Computed values

## NaSrCoH6 [F-43m, no. 216]
SCAN results
average volume per atom: 10 Å³ per atom

## Ca2LaRuO6 [C2/m, no. 12]
hybrid DFT (HSE06) results
calculated bandgap: 2.2 eV

## ruthenium(III) oxide [Cmcm, no. 63], on the lattice of Fe2O3
DFT (r2SCAN) results
density of electronic states g(E) within roughly 0.2 eV on either side of the Fermi level: 0.671 states/eV per atom

## Nb11W [Immm, no. 71], +1.5% uniaxial strain along [010], other dimensions held
DFT (r2SCAN) results
density of electronic states g(E) within roughly 0.4 eV on either side of the Fermi level: 1.295 states/eV per atom
E_strain: 2.647 meV/atom
uniaxial stress (tension positive): 3.084 GPa

## HfPtSe2Te2 [P3m1, no. 156], on the lattice of TiPtSe2Te2
HSE06+D3(BJ) results
calculated bandgap: 0.0 eV

## LiSc4Ir2 [R-3m, no. 166]
MACE-MPA-0 (machine-learned potential) results
elastic constant C44: 43.94 GPa
Hill-averaged Poisson ratio: 0.352
aggregate compressional wave velocity VP: 4.465 km s⁻¹
aggregate shear-wave velocity VS: 2.136 km s⁻¹
ΘD (elastic): 266.8 K

## BaNi3Si [P4/nmm], on the lattice of BaAu3Si
DFT (r2SCAN) results
average nearest-neighbor distance: 2.589 Å
mean radius of the first coordination shell around the nickel site: 2.466 Å

## NbRuN [P4/nmm, no. 129]
AM05 results
average volume per atom: 12 Å³ per atom